First-principles data

Formula & Symmetry & System & Theory & Remark & Substitutional energy [eV] \\
\hline
delafossite PtCoO$_{2}$ & - & oxygen-site fluorine, 1 in 14 & PBEsol & - & 1.19 \\
BaYCuTe$_{3}$ & Cmcm & tellurium-site arsenic (6-fold site), 1 in 18 & HSE06 & doubtful: it includes the strain energy of another functional's geometry & 1.88 \\
Mg$_{12}$PtIn$_{3}$ & P4/mmm & indium-site tin (site 2 of 2), 1 in 6 & rMS-RPBEl & doubtful: it includes the strain energy of another functional's geometry & -0.20 \\
TiCr$_{2}$ & Fd$\bar{3}$m & chromium-site silicon, 1 in 16 & r²SCAN+rVV10 & - & -1.57 \\
Al$_{7}$P$_{5}$As$_{2}$ & Cm & aluminum-site tin (site 6 of 7), 1 in 21 & MACE-MPA-0 (machine-learned potential) & - & 1.41 \\
chalcopyrite CuAlS$_{2}$ & - & copper-site tellurium, 1 in 8 & r2SCAN & - & 3.59 \\
NaFeSO$_{4}$F & P$\bar{1}$ & oxygen-site nitrogen (site 4 of 4), 1 in 16 & r2SCAN & - & 3.15 \\
Ge$_{5}$Si$_{11}$ & Cm & silicon-site lead (site 11 of 11), 1 in 22 & HSE06 & - & 1.34 \\
γ-Y$_{2}$Si$_{2}$O$_{7}$ & - & silicon-site gallium, 1 in 8 & r2SCAN & - & 6.11 \\
Pb$_{4}$SnS$_{5}$ & C2/m & sulfur-site chlorine (next to 5 Pb and 1 Sn), 1 in 15 & LDA & doubtful: it includes the strain energy of another functional's geometry & -0.71 \\
LaAuCu$_{4}$ & F$\bar{4}$3m & gold-site platinum, 1 in 4 & PET-OMat-S (machine-learned potential) & - & -0.29 \\
Cs$_{2}$Ni$_{3}$S$_{4}$ & P6$_{3}$/mmc & nickel-site lithium, 1 in 12 & r2SCAN & - & -0.44 \\
CuInBrI$_{3}$ & P1 & indium-site aluminum, 1 in 5 & PET-OMat-S (machine-learned potential) & - & -0.76 \\
Sc$_{3}$GaO$_{6}$ & R$\bar{3}$ & scandium-site hafnium, 1 in 12 & r²SCAN+rVV10 & - & 2.16 \\
A15 V3Au & Pm-3n & Fe substituting for V, 1 in 24 & PBEsol & - & 0.27 \\
Si-III & - & carbon substitutional, 1 in 64 & PET-OMAD-S (machine-learned potential) & - & 0.99 \\
cotunnite-type CaF$_{2}$ & - & calcium-site cerium, 1 in 8 & PBEsol & - & 2.72 \\
Cd$_{5}$ZnSe$_{5}$Te & Pmm2 & cadmium-site thallium (site 5 of 5), 1 in 10 & HSE06 & doubtful: it includes the strain energy of another functional's geometry & 1.56 \\
Mn$_{5}$NiS$_{8}$ & I$\bar{4}$m2 & manganese-site copper (4-fold site), 1 in 10 & PBEsol & - & 0.01 \\
Sr2Cu2Zn & C2/m & Li substituting for Cu, 1 in 14 & r2SCAN & - & 0.22 \\
Sn5Ge7Si4 & P3m1 & Sb substituting for Sn (next to 3 Si and 1 Sn), 1 in 15 & r2SCAN & - & 0.75 \\
cubic perovskite BaNbO$_{3}$ & Pm$\bar{3}$m & niobium-site antimony, 1 in 8 & rev-vdW-DF2 & doubtful: it includes the strain energy of another functional's geometry & 5.54 \\
Rh2Pd & P-3m1 & Zn substituting for Pd, 1 in 9 & LDA & doubtful: it includes the strain energy of another functional's geometry & -1.08 \\
Ga7P2As5 & I-4m2 & Bi substituting for As (site 3 of 3), 1 in 10 & PBEsol & - & 1.24 \\
Hf3Co2Cu & P4/mmm & Cd substituting for Cu, 1 in 4 & PBEsol & doubtful: the cells may be in different spin or electronic states, so their differences needn't come from the stated change & 0.79 \\
RbH$_{3}$O$_{2}$ & Cmc2$_{1}$ & rubidium-site potassium, 1 in 6 & r2SCAN & - & 0.00 \\
HfTiTa$_{2}$Ge$_{2}$ & I4mm & tantalum-site scandium, 1 in 10 & PET-MAD-S 1.6 (machine-learned potential) & - & 0.23 \\
LiSrBO$_{3}$ & P2$_{1}$/c & boron-site germanium, 1 in 4 & r2SCAN & - & 4.69 \\
Ti$_{5}$Co$_{2}$ & P$\bar{1}$ & titanium-site scandium (12-fold site), 1 in 20 & r²SCAN+SOC & doubtful: it includes the strain energy of another functional's geometry & 0.69 \\
D022 TiAl$_{3}$ & I4/mmm & titanium-site gold, 1 in 9 & r²SCAN+rVV10 & - & 1.77 \\
BiBO$_{3}$ & P2$_{1}$/c & bismuth-site hafnium, 1 in 8 & HSE06 & doubtful: two programs disagree under PBEsol & -4.93 \\
RbICl & P-1 & Ca substituting for Rb, 1 in 10 & r2SCAN & doubtful: it includes the strain energy of another functional's geometry & -1.60 \\